DFT results

| Compound | Symmetry | System | Theory | Remark | ⁹¹Zr isotropic hyperfine coupling constant [MHz] |
|---|---|---|---|---|---|
| monoclinic zirconium(IV) oxide | - | N at the O position complexed with N at the O position, charge +2, spin 1, on the O site with 3 Zr at a mean 2.09 Å and the O site with 3 Zr at a mean 2.09 Å, about C1 symmetry, nucleus: Zr with 6 O at 2.03 to 2.31 Å and 1 N at 2.35 Å, 3.13 Å from the atom with the most spin | DD-PBE0 on HSE06 geometries | the ground state is unsure; the isotropic part is numerically unsure by about 3 MHz; the isotropic part lacks core polarization | -21.9 |
| HfZrO4 | Pc | W on Hf's site next to Y on Hf's site, polar orthorhombic phase, Hf and Zr in alternate (001) planes, charge 0, spin 1/2, about C1 symmetry, nucleus: Zr with 7 O at 2.02 to 2.27 Å, 3.41 Å from the atom with the most spin | DD-PBE0 on HSE06 geometries | hardly checked against measurements for such a metal; the isotropic part is numerically unsure by about 3 MHz; the isotropic part lacks core polarization | -6.46 |